Formula  Symmetry  Case  Method  Remark  Result
BiB2O4F  P32  fluorine on the oxygen site (F_O), Wyck. 3a, frac. coords. 0.15 0.59 0.31, most defect-favoring growth limit  r2SCAN with HSE06 band edges  further charges may be stable  formation energy in the +1 charge state with the Fermi level at the valence band maximum -2.82 eV; formation energy in the 0 charge state with the Fermi level at the valence band maximum 1.90 eV; formation energy in the -1 charge state with the Fermi level at the valence band maximum 5.76 eV
Zn5TeSe4  I-4m2  nitrogen substituting for tellurium (N_Te), defect formation energy minimized over growth conditions  r2SCAN with HSE06 band edges  -  formation energy in the 0 charge state with the Fermi level at the valence band maximum 2.42 eV; formation energy in the -1 charge state with the Fermi level at the valence band maximum 2.51 eV
AgScS2  P-3m1  native sulfur interstitial (S_i), defect formation energy minimized over growth conditions  r2SCAN with HSE06 band edges  -  formation energy in the +2 charge state with the Fermi level at the valence band maximum 1.40 eV; formation energy in the +1 charge state with the Fermi level at the valence band maximum 1.47 eV; formation energy in the 0 charge state with the Fermi level at the valence band maximum 1.82 eV; formation energy in the -1 charge state with the Fermi level at the valence band maximum 4.08 eV; formation energy in the -2 charge state with the Fermi level at the valence band maximum 5.34 eV
LaY3O6  C2  yttrium on the lanthanum site (Y_La), Wyck. 2a, frac. coords. 0 0 0, most defect-favoring growth limit  r2SCAN with HSE06 band edges  further charges may be stable; Its formation energy is below zero at every Fermi level, so either the crystal takes up this defect in bulk, or a competing phase that would limit it isn't listed  formation energy in the 0 charge state with the Fermi level at the valence band maximum -0.14 eV
CuP10  P-1  S on P's site, site 2i at 0.25 0.91 0.55, in the growth that favours it most  r2SCAN+rVV10 with HSE06 band edges  -  formation energy in the +1 charge state with the Fermi level at the valence band maximum 0.01 eV; formation energy in the 0 charge state with the Fermi level at the valence band maximum 1.21 eV; formation energy in the -1 charge state with the Fermi level at the valence band maximum 2.60 eV
Zn2Sn2As3P  C2  carbon substituting for phosphorus (C_P), defect formation energy minimized over growth conditions  r2SCAN+rVV10 with HSE06 band edges  -  formation energy in the 0 charge state with the Fermi level at the valence band maximum 2.66 eV; formation energy in the -1 charge state with the Fermi level at the valence band maximum 2.68 eV
NaBS2O8  P2/c  silicon substituting for boron (Si_B), defect formation energy minimized over growth conditions  r2SCAN with HSE06 band edges  -  formation energy in the +1 charge state with the Fermi level at the valence band maximum -1.77 eV; formation energy in the 0 charge state with the Fermi level at the valence band maximum 3.23 eV; formation energy in the -1 charge state with the Fermi level at the valence band maximum 7.42 eV
Rb3Ac2BiS6  C2/m  fluorine substituting for sulfur (F_S), 8j position, fractional coordinates 0.23, 0.34, 0.71, at the defect's most favourable allowed chemical potentials  r2SCAN+rVV10 with HSE06 band edges  -  formation energy in the +1 charge state with the Fermi level at the valence band maximum -0.78 eV; formation energy in the 0 charge state with the Fermi level at the valence band maximum 1.68 eV; formation energy in the -1 charge state with the Fermi level at the valence band maximum 4.18 eV
matlockite-type SrClF  P4/nmm  La on Sr's site, in the growth that favours it most  r2SCAN with HSE06 band edges  -  formation energy in the +1 charge state with the Fermi level at the valence band maximum -5.64 eV; formation energy in the -1 charge state with the Fermi level at the valence band maximum 8.17 eV
SrHfSi3O9  P-6c2  aluminum substituting for silicon (Al_Si), defect formation energy minimized over growth conditions  r2SCAN with HSE06 band edges  further charges may be stable  formation energy in the 0 charge state with the Fermi level at the valence band maximum 2.09 eV; formation energy in the -1 charge state with the Fermi level at the valence band maximum 3.86 eV
CuIn3P2Te2  P-4m2  copper on the indium site (Cu_In), Wyckoff position 1d (0, 0, 0.5), growth conditions most favorable for the defect  r2SCAN+rVV10 with HSE06 band edges  further charges may be stable  formation energy in the 0 charge state with the Fermi level at the valence band maximum 1.46 eV; formation energy in the -1 charge state with the Fermi level at the valence band maximum 1.50 eV; formation energy in the -2 charge state with the Fermi level at the valence band maximum 1.67 eV
MgHgCd2Se4  I-42m  aluminum substituting for magnesium (Al_Mg), defect formation energy minimized over growth conditions  r2SCAN+rVV10 with HSE06 band edges  -  formation energy in the +1 charge state with the Fermi level at the valence band maximum -1.15 eV; formation energy in the 0 charge state with the Fermi level at the valence band maximum 0.44 eV